First-principles data

Formula & System & Functional & Remark & Result \\
\hline
O vacancy near the SiO2/4H-SiC(11-20) interface & 2.0 Å from interface 1 in a-SiO2, coordinated by 2 Si & DFT-r2SCAN & one site in one model; a metastable level in HSE06; the carrier is trapped on other atoms nearby; the same calculation in HSE06 missed its lab check & thermodynamic transition level ε(0/-1) relative to the 4H-SiC valence band maximum 2.56 eV \\
an O vacancy near the interface of Al2O3 on 4H-SiC(0001) & 2.9 Å into the amorphous Al2O3 from interface 1, the Si face, (0001), of 4H-SiC against Al2O3, at a site bonded to 3 Al & HISS & one site in one model; a metastable level in HSE06; the same calculation in HSE06 missed its lab check & thermodynamic transition level ε(+1/0) relative to the 4H-SiC valence band maximum 1.34 eV \\